Calculated properties

ScNiAl2 [Cmcm], (001) surface, 13.3 Å film
functional: r2SCAN
work function: 4.04 eV

(110)-oriented NbMoPt₄ surface [Pmmm], thickness t = 9.1 Å
functional: PET-OMat-S (machine-learned potential)
surface energy: 1.86 J/m2